formula; space group; system; method; remark; result
CuNaO2; P4/mmm, No. 123; -; WC; -; "DOS near E_F (about ±0.2 eV) 0.870 states/eV per atom; average Fermi velocity 2.557 10⁵ m/s"
ordered Sn0.125Si0.875; P3m1, No. 156; -; DFT (LDA); -; DOS near E_F (about ±0.2 eV) 0.094 states/eV per atom
FeRuV2; P4/mmm, No. 123; +0.8% equibiaxial strain in (100); LAK; doubtful; "DOS near E_F (about ±0.2 eV) 0.954 states/eV per atom; spin polarisation in the vicinity of the Fermi level 3.90 %; highest spin magnetic moment among all atomic sites 2.358 μ_B"
delafossite CoO2Pd; -; uniaxial [11-20] strain of -0.5%; DFT-PBEsol; doubtful; DOS near E_F (about ±0.2 eV) 0.176 states/eV per atom
N2TaV; P4/mmm, No. 123; -; DFT-PBE; "not the ground state; doubtful"; "DOS near E_F (about ±0.2 eV) 0.714 states/eV per atom; average Fermi velocity 4.773 10⁵ m/s"
AlGeLa3; Pm-3m, No. 221; -; PW91; -; DOS near E_F (about ±0.2 eV) 1.093 states/eV per atom
As2B3N2Sb; P3m1, No. 156; constrained to the B3AlN2As2 lattice; GFN1-xTB (tight binding); -; DOS near E_F (about ±0.2 eV) 0.375 states/eV per atom
IrO5W; Amm2, No. 38; -; vdW-DF; -; DOS near E_F (about ±0.2 eV) 0.273 states/eV per atom
TiPdSi2; Pmn21; +3% uniaxial strain along [100]; MS2; -; DOS near E_F (about ±0.2 eV) 0.423 states/eV per atom
O4RuTa; Cmmm, No. 65; -; DFT (LDA); -; "DOS near E_F (about ±0.2 eV) 0.630 states/eV per atom; highest spin magnetic moment among all atomic sites 0.000 μ_B"
Ir2Mn5Mo; Amm2, No. 38; -; DFT-PBE; -; DOS near E_F (about ±0.2 eV) 1.151 states/eV per atom
ReSeTe; R3m; -; DFT-PBEsol; -; "DOS near E_F (about ±0.2 eV) 0.758 states/eV per atom; average Fermi velocity 3.298 10⁵ m/s"
Ag3As; Pmm2, No. 25; -2% equibiaxial strain in (001); DFT-r2SCAN; -; "DOS near E_F (about ±0.2 eV) 0.278 states/eV per atom; average Fermi velocity 8.344 10⁵ m/s; strain energy E_s 4.506 meV per atom; mean biaxial stress (tension positive) -2.047 GPa"
Ge2NbZr; Immm, No. 71; -; WC; -; "DOS near E_F (about ±0.2 eV) 0.458 states/eV per atom; average Fermi velocity 5.720 10⁵ m/s"
CrHfN3Ti; I4mm, No. 107; sheared by +6.75% between the [110] and [001] axes; DFT-r2SCAN; -; "DOS near E_F (about ±0.2 eV) 0.360 states/eV per atom; spin polarisation in the vicinity of the Fermi level 0.06 %; highest spin magnetic moment among all atomic sites 2.695 μ_B"
CoIr3Ni2Si3; I-4m2, No. 119; -; DFT-r2SCAN; -; "DOS near E_F (about ±0.2 eV) 0.849 states/eV per atom; spin polarisation in the vicinity of the Fermi level -30.36 %; highest spin magnetic moment among all atomic sites 1.523 μ_B"